DFT results

Ca2PbBi2O9 (#148); r2SCAN; E_f -1.6 eV/atom